According to r2SCAN, the defect pair of manganese and off-center fluorine, each replacing one cobalt atom, in Co (cobalt) (space group Fm-3m) (supercell of 108 sites, pair distance 2.94 Å, ideal sites 2.48 Å apart, no shared host neighbours, F with 4 neighbouring Co) has a relaxation volume difference ΔΩ_rel (pair minus sum of isolated defects) of 0.4 Å³, a largest shift in position of any host atom of 0.11 Å, a Bader charge on Mn of 0.53 e, a closest Mn-Co contact of 2.51 Å, a displacement of Mn from the ideal lattice site of 0.09 Å and a Bader charge on F of -0.75 e.
At the r2SCAN level, the Ni-C pair (Ni on Cu's site and interstitial C) in Cu (space group Fm-3m) (108-site supercell, 3.13 Å apart, sharing 3 host neighbours, C beside 6 Cu) shows a relaxation volume difference ΔΩ_rel (pair minus sum of isolated defects) of -0.1 Å³, a largest shift in position of any host atom of 0.12 Å, a Bader charge on Ni of -0.05 e, a closest Ni-Cu contact of 2.49 Å, a displacement of Ni from the ideal lattice site of 0.04 Å and a Bader charge on C of -0.92 e.